Computed values

RPBE at r²SCAN's lattice predicts that the N–O complex (N_i–O_i) in diamond cubic Si (q = +1, point group Cs) has an average distance between the defect N and its 3 neighbouring Si atoms in a supercell of 64 lattice sites sampled at a single k-point of 1.748 Å and an average distance between the defect O and its 2 neighbouring Si atoms in a supercell of 64 lattice sites sampled at a single k-point of 1.787 Å.